Computed values

formula	case	theory	remark	result
a-Si3N4 surface bearing 4.3 NH2 groups and 4.3 NH groups per nm²	reaction N-[C4H8O]* + HfCp(NMe2)3 → N-Hf(C5H5)(NMe2)2* + [C4H8O]NMe2* (HfCp(NMe2)3 = (cyclopentadienyl)tris(dimethylamido)hafnium) at a full inhibitor layer of butanal (bound by butanal → C4H8O*; 0.9 per nm²), 1.16 nm² cell, gas at 10 Pa	transition-state theory on ωB97M-V//r2SCAN+rVV10	not checked against measurements; a structure isn't fully relaxed; from a constrained structure, not a true saddle; its edge-sharing tetrahedra may be unusually reactive; one patch of a glass that a learned potential made; the final products' energy is unknown; the slab has a lower form; with estimated vibrations	log10 of the site-normalised net rate (s⁻¹) at 150 °C, parallel reactions not considered -59.0; log10 of the site-normalised net rate (s⁻¹) at 250 °C, parallel reactions not considered -48.3; log10 of the site-normalised net rate (s⁻¹) at 350 °C, parallel reactions not considered -41.2
H2O on the (211) surface of rhodium	-	detailed balance with unit sticking on optB88-vdW//rev-vdW-DF2	the same calculation in rev-vdW-DF2 missed its lab check on binding energies	log10 of the desorption rate constant in s⁻¹ at 200 °C 8.3; log10 of the desorption rate constant in s⁻¹ at 300 °C 9.3; log10 of the desorption rate constant in s⁻¹ at 400 °C 10.0